Calculated properties

Task: estimate the r²SCAN result for Ca2AuGa4Al3 (space group P-4m2).
Answer: electron occupation of the 5d subshell per gold atom 9.6, occupied Au 5d band center relative to the Fermi level -5.14 eV, electron occupation of the 4s subshell per gallium atom 1.1, occupied Ga 4s band center relative to the Fermi level -6.80 eV, electron occupation of the 4p subshell per gallium atom 2.5 and occupied Ga 4p band center relative to the Fermi level -3.20 eV

Task: estimate the r²SCAN result for Fe3CoPt12 (space group P4/mmm).
Answer: electron occupation of the 3d subshell per iron atom 6.4, occupied Fe 3d band center relative to the Fermi level -4.17 eV, electron occupation of the 3d subshell per cobalt atom 7.5, occupied Co 3d band center relative to the Fermi level -2.88 eV, electron occupation of the 5d subshell per platinum atom 9.0 and occupied Pt 5d band center relative to the Fermi level -3.65 eV

Q: What does r²SCAN give for Zr2CoGe (space group Pmn21)?
A: The electron occupation of the 4p subshell per germanium atom is 3.2 and the occupied Ge 4p band center relative to the Fermi level is -3.03 eV.

Task: estimate the r²SCAN result for Y3FePd12 (space group P4/mmm).
Answer: electron occupation of the 4d subshell per yttrium atom 2.0, occupied Y 4d band center relative to the Fermi level -2.79 eV, electron occupation of the 3d subshell per iron atom 6.3, occupied Fe 3d band center relative to the Fermi level -4.08 eV, electron occupation of the 4d subshell per palladium atom 9.3 and occupied Pd 4d band center relative to the Fermi level -2.64 eV

Q: What does r2SCAN+rVV10 give for AgTeSe (space group R3m)?
A: The electron occupation of the 4d subshell per silver atom is 9.8, the occupied Ag 4d band center relative to the Fermi level is -4.52 eV, the electron occupation of the 5s subshell per tellurium atom is 1.9, the occupied Te 5s band center relative to the Fermi level is -11.47 eV, the electron occupation of the 5p subshell per tellurium atom is 4.1 and the occupied Te 5p band center relative to the Fermi level is -3.16 eV.

Task: estimate the r²SCAN result for Y4Ge5Si2 (space group P2/m).
Answer: electron occupation of the 4d subshell per yttrium atom 2.2, occupied Y 4d band center relative to the Fermi level -2.79 eV, electron occupation of the 4s subshell per germanium atom 1.4, occupied Ge 4s band center relative to the Fermi level -8.68 eV, electron occupation of the 4p subshell per germanium atom 2.8 and occupied Ge 4p band center relative to the Fermi level -3.36 eV

Q: What does r²SCAN give for Hf2Pd2InSb (space group I-42d)?
A: The electron occupation of the 5p subshell per indium atom is 2.6, the DOS-weighted average of E − E_VBM over occupied In 5p states is -2.17 eV, the electron occupation of the 5s subshell per antimony atom is 1.5, the DOS-weighted average of E − E_VBM over occupied Sb 5s states is -10.26 eV, the electron occupation of the 5p subshell per antimony atom is 3.6 and the DOS-weighted average of E − E_VBM over occupied Sb 5p states is -3.64 eV.

Task: estimate the r²SCAN result for PrTm3S6 (space group P21/m).
Answer: electron occupation of the 5d subshell per praseodymium atom 1.8, electron occupation of the 5d subshell per thulium atom 1.8, electron occupation of the 3p subshell per sulfur atom 4.7 and DOS-weighted average of E − E_VBM over occupied S 3p states -2.24 eV

Task: estimate the r²SCAN result for Ti3Ir2Zn2 (space group Cmmm).
Answer: electron occupation of the 3d subshell per titanium atom 3.0, occupied Ti 3d band center relative to the Fermi level -1.97 eV, electron occupation of the 5d subshell per iridium atom 8.0, occupied Ir 5d band center relative to the Fermi level -3.16 eV, electron occupation of the 3d subshell per zinc atom 9.9 and occupied Zn 3d band center relative to the Fermi level -7.54 eV

Q: What does r²SCAN give for MnFeCo6 (space group Amm2)?
A: The electron occupation of the 3d subshell per manganese atom is 5.8, the occupied Mn 3d band center relative to the Fermi level is -2.46 eV, the electron occupation of the 3d subshell per iron atom is 6.7, the occupied Fe 3d band center relative to the Fermi level is -3.29 eV, the electron occupation of the 3d subshell per cobalt atom is 7.7 and the occupied Co 3d band center relative to the Fermi level is -3.09 eV.

Task: estimate the r²SCAN result for Sc2Fe3Al (space group R-3m).
Answer: electron occupation of the 3d subshell per scandium atom 1.9, occupied Sc 3d band center relative to the Fermi level -1.55 eV, electron occupation of the 3d subshell per iron atom 6.8, occupied Fe 3d band center relative to the Fermi level -2.16 eV, electron occupation of the 3p subshell per aluminum atom 2.7 and occupied Al 3p band center relative to the Fermi level -2.73 eV

Task: estimate the r²SCAN result for MgWO4 (space group P2/c).
Answer: electron occupation of the 5d subshell per tungsten atom 3.0, DOS-weighted average of E − E_VBM over occupied W 5d states -4.18 eV, electron occupation of the 2p subshell per oxygen atom 5.0 and DOS-weighted average of E − E_VBM over occupied O 2p states -2.36 eV